First-principles data

| crystal | case | functional | remark | result |
|---|---|---|---|---|
| Pca2_1 ZrO$_2$ (111) slab in vacuum (10 cation layers) | polar axis c, with 1 × (OH⁻ added on the positive face and H⁺ added on the negative face) per 46 Å² cell | r2SCAN+rVV10 | not checked against measurements | change from the bulk in the spacing between cation layers 1 and 2 (counted from the polarization's positive face) 0.3 %; change from the bulk in the spacing between cation layers 2 and 3 (counted from the polarization's positive face) -0.3 %; change from the bulk in the spacing between cation layers 3 and 4 (counted from the polarization's positive face) -0.1 %; change from the bulk in the spacing between cation layers 4 and 5 (counted from the polarization's positive face) -0.1 %; change from the bulk in the spacing between cation layers 5 and 6 (counted from the polarization's positive face) -0.1 %; change from the bulk in the spacing between cation layers 6 and 7 (counted from the polarization's positive face) -0.1 % |
| Pca2_1 Hf$_{0.5}$Zr$_{0.5}$O$_2$ (110) slab in vacuum (5 cation layers) | polar axis c, Hf and Zr in alternate planes, bare | r2SCAN+rVV10 | this method missed its lab check | change from the bulk in the spacing between cation layers 1 and 2 (counted from the face with the higher vacuum level) -8.1 %; change from the bulk in the spacing between cation layers 2 and 3 (counted from the face with the higher vacuum level) 0.8 %; change from the bulk in the spacing between cation layers 3 and 4 (counted from the face with the higher vacuum level) 5.9 %; change from the bulk in the spacing between cation layers 4 and 5 (counted from the face with the higher vacuum level) -16.1 % |
| Pca2_1 HfO$_2$ (110) slab in vacuum (8 cation layers) | polar axis c, with 1 × (O replaced by 2 F) on each face per 36 Å² cell | r2SCAN+rVV10 | not checked against measurements | change from the bulk in the spacing between cation layers 1 and 2 (counted from the surface, mean of both faces) -6.7 %; change from the bulk in the spacing between cation layers 2 and 3 (counted from the surface, mean of both faces) 3.0 %; change from the bulk in the spacing between cation layers 3 and 4 (counted from the surface, mean of both faces) -1.5 %; change from the bulk in the spacing between cation layers 4 and 5 (counted from the surface, mean of both faces) 0.8 % |